Calculated properties

optB88-vdW predicts that ordered Ga0.25In0.75P0.75Sb0.25 (space group Cm, No. 8) (remark: doubtful: it includes the strain energy of another functional's geometry) has a formation energy from the elements of -0.1 eV/atom.